Simulation summary

Formula	Space group	System	Functional	Remark	Result
alpha-quartz SiO2	P3221	C on Si's site next to N on O's site, charge 0, C1 symmetry, local vibrational mode: the 2nd highest of 4, mainly a stretch of O-C, in a phonon gap	PBEsol at r²SCAN's lattice	its lab check passed, but had no case like this	harmonic wavenumber 960 1/cm
H-terminated Si(110) (apart from the reaction site)	-	band of the Si-H stretch of SiH bonded to three Si (2 modes per cell) at the reacting site before the step SiH3* → SiH* + H2(g) (at two bonded surface atoms (Si-SiH3 and Si-H)), 1.3 nm² supercell	r²SCAN+rVV10	-	intensity-weighted centroid of the harmonic frequencies 2150 1/cm; fundamental frequency in the Morse oscillator model 2070 1/cm; harmonic vibrational frequency upon H-to-D isotopic substitution 1546 1/cm
beta-trisilicon tetranitride	-	P replacing Si next to the O interstitial, charge -1, Cs symmetry, local vibrational mode: the highest of 2 found about its light atoms, mainly a stretch of P-O	HSE06 at r²SCAN's lattice	may lie within the host's longitudinal optical band	harmonic wavenumber 1195 1/cm
hydroxylated (-111) face of monoclinic-phase HfO2 with singly coordinated OH at 2.3 nm⁻² and bridging OH at 2.3 nm⁻²	-	band of the bend of OH bonded to Hf (one mode per cell) at the reacting site before the step O-H* + MoO2Cl2 → O-MoO2Cl* + HCl, 1.3 nm² supercell	rev-vdW-DF2	such values missed their lab check in r2SCAN+rVV10	harmonic wavenumber 682 1/cm
α-aluminium oxide	R-3c, no. 167	N interstitial, charge 0, C1 symmetry, local vibrational mode: the only one found about its light atoms, mainly a stretch of O-N	HSE06 at r²SCAN's lattice	its lab check passed, but had no case like this	harmonic wavenumber 1417 1/cm
4H-SiC	P63mc	P on Si's site next to interstitial C, 4H polytype, charge 0, Cs symmetry, local vibrational mode: the 3rd highest of 4, mostly of atoms other than the defect's C and P, in a phonon gap	PBEsol at r²SCAN's lattice	its lab check passed, but had no case like this	harmonic wavenumber 708 1/cm
hydroxylated w-ZnO(0001) with a bridging OH density of 5.6 nm⁻²	-	band of the antisymmetric Si-C stretch of CH3 bonded to Si (mixed with the rock of CH3 bonded to Si; one mode per cell) at the reacting site after the step O-H* + SiMe3(NMe2) → O-SiMe3* + HNMe2, 1.1 nm² supercell	r²SCAN+rVV10	such values missed their lab check in r2SCAN+rVV10; the slab has an unscreened polarization field; the product may have lower forms	harmonic wavenumber 675 1/cm; harmonic vibrational frequency upon H-to-D isotopic substitution 552 1/cm